compound & theory & interface energy [J/m²] \\
\hline
Nb3Ga2 on InAlAs2(001) & r2SCAN meta-GGA & 0.64 \\
platinum silicide in contact with silicon (111), with Au segregated at the interface & r2SCAN meta-GGA & 0.78 \\
NiGa in contact with cadmium telluride (110) & r2SCAN meta-GGA & 1.01 \\
TiPt8 on In2AsP(001) & r2SCAN meta-GGA & 0.12 \\
C49-TiSi2 on Si(111), with segregated Sb & r2SCAN meta-GGA & 1.40 \\
PtSn2 on diamond(111) & r2SCAN meta-GGA & 3.85 \\
iridium monosilicide in contact with zinc sulfide (110) & r2SCAN meta-GGA & 1.82 \\
Hf$_{3}$Si$_{2}$ in contact with silicon (111), with As segregated at the interface & r2SCAN meta-GGA & 0.90 \\